YSc3Al2N6 [C2], -2% biaxial strain in the (001) plane
functional: HSEsol
calculated band gap: 1.48 eV

CaHfCd4Sb4 [P2/m]
functional: r2SCAN
calculated band gap: 0.00 eV